At the MACE-MPA-0 (machine-learned potential) level, orthorhombic NiPtCo₅Fe₅ [Imm2] shows an average volume per atom of 12.0 Å^3/atom.